Computed values

Compound  Symmetry  Case  Theory  Static dielectric constant κ
AcKSe2  R-3m  -1% biaxial strain in the (0001) plane  DFT (r2SCAN)  10.7
calcium metaborate  Cccm, #66  -  DFT (r2SCAN)  7.7